First-principles data

| formula | space group | functional | energy difference ΔE = E(AFM) − E(FM) with both states in the same structure [meV per magnetic atom] | Δ(E_↑↓ − E_↑↑) per 1% increase in cell volume [meV per magnetic atom] | volume expansion with ferromagnetically aligned spins relative to antiferromagnetically aligned spins [%] | FM/AFM ratio of local magnetic moment magnitudes |
|---|---|---|---|---|---|---|
| LiFe2Cr3O8 | R-3m | r2SCAN | -227.0 | 5.69 | 1.64 | 1.05 |
| trigonal VAlLiF6 | P-31c | r²SCAN+U | -0.6 | 0.04 | 0.01 | 1.00 |